Calculated properties

second intermediate along the pathway by which HF breaks the Ga–Sb bond of Ga(OH)₂(H₂O)-SbH₂ (a cluster representing GaSb) in water, 3 further explicit waters, etchant at 1 mol/L, a path on which the metal first binds the new group; at this point: with the bond broken and a new group other than water on the metal by ωB97M-V/SMD//B3LYP-D4 → Ga-F Wiberg bond order (new bond) 0.52